Calculated properties

1. single Sc atom on freestanding pristine monolayer 1H-WS2: r²SCAN+rVV10 (remark: not checked against measurements; assumes that the spin changes freely) cross-layer diffusion barrier starting at the landing site 3.88 eV
2. amorphous In-Ga oxide (In:Ga = 1:2), O atom (bonded to 1 In and 2 Ga; 2.65 Å from the defect) at an O vacancy holding one H (charge -1; as H on metal; the missing O was bonded to 2 In and 2 Ga; nearest metals Ga at 1.9 Å, Ga at 2.4 Å, In at 2.5 Å, In at 2.6 Å and In at 2.7 Å): DFT (r2SCAN) (remark: not checked against measurements; a learned potential made the glass; metals trap two of the electrons, and in HSE06 such forms are almost never as stable as charge +1; without the cell's charged background, about 0.2 eV higher per unit of positive charge; with the core hole its sign may differ) initial-state O 1s binding energy relative to the average for oxygen in the defect-free film -0.39 eV, O 1s binding energy shift in the initial-state approximation, relative to the same atom without the defect 0.02 eV
3. splitting of CH3NH* into CH3* + NH* on the mixed aluminum/rhodium-terminated RhAl(110) surface: optB88-vdW//rev-vdW-DF2 (remark: the same calculation in rev-vdW-DF2 missed its lab check) ETS − EIS, with the adsorbed reactant as initial state 1.68 eV
4. the reaction CH3N(CH2)CHCHN(CH2)CH3* → CH3N(CH2)CHCHN(CH2)CH2* + H* on Ni-terminated δ-Ni2Si(100) (axes b < a < c): harmonic transition-state theory on rev-vdW-DF2 (remark: this method missed its lab check on barriers) lg(k_fwd/s⁻¹) at 200 °C 2.5, lg(k_fwd/s⁻¹) at 300 °C 4.3, lg(k_fwd/s⁻¹) at 400 °C 5.6, common logarithm of the rate constant of the back reaction in s⁻¹ per site, at 300 °C and unit coverages 8.2